First-principles data

We ran MACE-MPA-0+D3(BJ) (machine-learned potential) on ZnCaPH (R-3m, No. 166) and found that its lowest zone-centre optic mode frequency (negative when imaginary) is 101.5 cm^-1.
We ran PET-MAD-S 1.6+D3(BJ) (machine-learned potential) on Pt2SnSe6 (C2/m, No. 12) and found that its lowest zone-centre optic mode frequency (negative when imaginary) is 62.32 cm^-1.
When Sn4HgSe5 (R-3m, No. 166) is calculated with PET-OMat-S (machine-learned potential), the lowest zone-centre optic mode frequency (negative when imaginary) is 22.35 cm^-1.
When WScN3 (C2/m, No. 12) is calculated with MACE-MPA-0 (machine-learned potential) (remark: doubtful: it relaxed to a cell whose proportions differ from the given one's by over 8%), the lowest zone-centre optic mode frequency (negative when imaginary) is 62.41 cm^-1.
We ran r²SCAN on B2 RuHf (under uniaxial strain of +1.5% in the [111] direction) and found that its lowest zone-centre optic mode frequency (negative when imaginary) is 162.4 cm^-1.
When CoW5Nb4 (P4/mmm, No. 123) is calculated with PET-OMat-S (machine-learned potential), the lowest zone-centre optic mode frequency (negative when imaginary) is 41.62 cm^-1.
When Sc2AsSbO8 (Cmmm, No. 65) is calculated with SevenNet-0 (machine-learned potential), the lowest zone-centre optic mode frequency (negative when imaginary) is 128.7 cm^-1.
We ran GGA-PBEsol on Hf2ZrTiO8 (P-42m) (-1% biaxial strain in the (001) plane) and found that its lowest zone-centre optic mode frequency (negative when imaginary) is 100.7 cm^-1, its direction-averaged optical dielectric constant is 5.656, its isotropically averaged refractive index n(λ → ∞) is 2.378 and its birefringence n∥ − n⊥ relative to the optic axis is -0.003.
We ran GGA-PBEsol on Pb3Nb2SnO9 (P-3m1) and found that its lowest zone-centre optic mode frequency (negative when imaginary) is -66.76 cm^-1.
We ran GGA-PBEsol on InZn2Sb2 (P-3m1, No. 164) and found that its lowest zone-centre optic mode frequency (negative when imaginary) is 38.41 cm^-1.
When Ni2PdPt3Fe6 (P4/mmm, No. 123) is calculated with GGA-PBEsol, the lowest zone-centre optic mode frequency (negative when imaginary) is 45.59 cm^-1.
When Au2V (Immm, No. 71) is calculated with r²SCAN (remark: not the ground state; doubtful: it relaxed to a cell whose proportions differ from the given one's by over 8%), the lowest zone-centre optic mode frequency (negative when imaginary) is 111.7 cm^-1.
When W2TiO8 (P-3m1, No. 164) is calculated with MACE-MPA-0+D3(BJ) (machine-learned potential), the lowest zone-centre optic mode frequency (negative when imaginary) is 43.73 cm^-1.
When SrLa2S2F4 (I4/mmm) is calculated with GGA-PBEsol, the lowest zone-centre optic mode frequency (negative when imaginary) is 72.91 cm^-1, the direction-averaged optical dielectric constant is 4.578 and the isotropically averaged refractive index n(λ → ∞) is 2.140.
When In2Ag3 (P-3m1, No. 164) is calculated with DFT-LDA, the lowest zone-centre optic mode frequency (negative when imaginary) is 62.37 cm^-1.
We ran GGA-PBEsol on Sc2SbTe (Pmmn, No. 59) and found that its lowest zone-centre optic mode frequency (negative when imaginary) is 65.63 cm^-1.
When MoAl2 (I4/mmm) is calculated with PET-OMat-S (machine-learned potential), the lowest zone-centre optic mode frequency (negative when imaginary) is 242.5 cm^-1.
When C18H8N4O2 (C2/m) (at 2 GPa) is calculated with rVV10, the lowest zone-centre optic mode frequency (negative when imaginary) is 61.46 cm^-1.
When NiMn4InSe8 (F-43m, No. 216) is calculated with PET-OMat-S (machine-learned potential), the lowest zone-centre optic mode frequency (negative when imaginary) is 70.20 cm^-1.
We ran PET-MAD-S 1.6+D3(BJ) (machine-learned potential) on C26H10F4S4 (P2_1/c, No. 14) (at p = 1.5 GPa) and found that its lowest zone-centre optic mode frequency (negative when imaginary) is 22.76 cm^-1.
When SnMg2Se4 (Cmc2_1, No. 36) is calculated with MACE-MPA-0 (machine-learned potential), the lowest zone-centre optic mode frequency (negative when imaginary) is 23.51 cm^-1.
We ran MACE-MPA-0 (machine-learned potential) on Lu2Os2O7 (Fd-3m) and found that its lowest zone-centre optic mode frequency (negative when imaginary) is 13.95 cm^-1.
When SrScAgTe3 (Cmcm) is calculated with MACE-MPA-0+D3(BJ) (machine-learned potential), the lowest zone-centre optic mode frequency (negative when imaginary) is 39.97 cm^-1.
We ran MACE-MPA-0 (machine-learned potential) on NiAgCu4Co2 (Pmm2, No. 25) and found that its lowest zone-centre optic mode frequency (negative when imaginary) is 60.32 cm^-1.